Ba2Mg2SeS3 in Pmm2 was studied in PET-OMat-S (machine-learned potential), where its formation enthalpy equals -1.72 eV/atom.

Within PET-OMat-S (machine-learned potential), LaYRhNi in Amm2 is found to have a formation enthalpy of -0.57 eV/atom.

Within r2SCAN+SOC, SrAg2Al in R-3m is found to have a formation enthalpy of -0.26 eV/atom.

In4NSb3 in P3m1 was studied in mBEEF, where its formation enthalpy equals 0.13 eV/atom.

In the lab, ZnN6 (phase not stated) shows a formation enthalpy of 52 kcal/mol (298.15 K). Within PET-MAD-S 1.6 (machine-learned potential), ZnN6 in C2 is found to have a formation enthalpy of 0.34 eV/atom.

Within PET-OMat-S (machine-learned potential), zincblende manganese mononitride is found to have a formation enthalpy of -0.40 eV/atom.

ReCrB2 in Amm2 was studied in RPA@r2SCAN, where its formation enthalpy equals -0.33 eV/atom.

Within SevenNet-0 (machine-learned potential), ZrRuNiSi2 in I-4m2 is found to have a formation enthalpy of -0.81 eV/atom.

Within PET-OMat-S (machine-learned potential), ScGa4AlP6 in P3m1 is found to have a formation enthalpy of -0.52 eV/atom.

Within PBEsol, MgZn3S2Se2 in P3m1 is found to have a formation enthalpy of -0.88 eV/atom.

Within SevenNet-l3i5 (machine-learned potential), LaSrPdAg in Amm2 is found to have a formation enthalpy of -0.50 eV/atom.

Mg2ScPd in F-43m was studied in HSE06, where its formation enthalpy equals -0.46 eV/atom.

Within r2SCAN, Al8As7N in F-43m is found to have a formation enthalpy of -0.59 eV/atom.

KClF6 in R-3 was studied in WC (remark: doubtful: it includes the strain energy of another functional's geometry), where its formation enthalpy equals -1.24 eV/atom.

MgTaPt2 in P4/mmm was studied in TPSS, where its formation enthalpy equals -0.72 eV/atom.

ZrFe4Au in F-43m was studied in r2SCAN+rVV10 (remark: doubtful: it includes the strain energy of another functional's geometry), where its formation enthalpy equals -0.16 eV/atom.

Within r2SCAN, MgHg5Se4Te2 in P3m1 is found to have a formation enthalpy of -0.40 eV/atom.

TiRuAl2 in F-43m was studied in PET-OMAD-S (machine-learned potential), where its formation enthalpy equals -0.53 eV/atom.

Within HSE06, Ti2Si3C5 in I-4m2 is found to have a formation enthalpy of -0.22 eV/atom.

Within LDA, MgLaCu2 in P63/mmc is found to have a formation enthalpy of -0.14 eV/atom.

Within SCAN+rVV10, InGa4Al3Sb8 in R3m (remark: doubtful: it includes the strain energy of another functional's geometry) is found to have a formation enthalpy of -0.14 eV/atom.

Cd2HgZnS4 in R3m was studied in r2SCAN, where its formation enthalpy equals -0.69 eV/atom.

Within HSE06, CaLaRh2 in Fm-3m is found to have a formation enthalpy of -0.62 eV/atom.

CaZn4Si3 in P4/mmm was studied in mBEEF (remark: doubtful: it includes the strain energy of another functional's geometry), where its formation enthalpy equals -0.09 eV/atom.

BaRhCu2 in R-3m was studied in r2SCAN+SOC, where its formation enthalpy equals -0.11 eV/atom.

OsIn3 in P42/mnm was studied in PBEsol, where its formation enthalpy equals 0.03 eV/atom.

Within LDA, ordered ZrS1.25Se0.75 in Pm (remark: doubtful: it includes the strain energy of another functional's geometry) is found to have a formation enthalpy of -1.54 eV/atom.

GeBiTe3 in P-31m was studied in rVV10, where its formation enthalpy equals -0.14 eV/atom.

Within HSE06, Pb3GeSe4 in P4/mmm is found to have a formation enthalpy of -0.45 eV/atom.

Within rVV10, WPt2SSe5 in P3m1 is found to have a formation enthalpy of -0.27 eV/atom.

Within PBEsol, TaNi3 in Pm-3n is found to have a formation enthalpy of -0.29 eV/atom.

Within HSE06, Sc5InN6 in Pmmm (remark: doubtful: it includes the strain energy of another functional's geometry) is found to have a formation enthalpy of -1.71 eV/atom.